amorphous 3:2:1 indium-gallium-zinc oxide, O atom (bonded to 3 In and 1 Ga; 2.34 Å from the defect) at interstitial H (charge -1; as H on metal; nearest metals In at 1.8 Å, In at 1.9 Å, In at 2.7 Å, In at 3.0 Å and Zn at 3.2 Å)
functional: LAK on r2SCAN geometries
remark: such values missed their lab check; a learned potential made the glass; usually not the lowest form at this charge
quadrupole coupling C_Q of ¹⁷O: 2.61 MHz

a-GaZnO (Ga:Zn = 2:1), O atom (bonded to 2 Ga and 1 Zn; 2.72 Å from the defect) at interstitial H (charge -1; as H on metal; nearest metals Ga at 1.5 Å, Ga at 2.5 Å, Ga at 2.8 Å, Ga at 3.0 Å and Ga at 3.1 Å)
functional: LAK on r2SCAN geometries
remark: such values missed their lab check; a learned potential made the glass; usually not the lowest form at this charge
quadrupole coupling C_Q of ¹⁷O: 6.18 MHz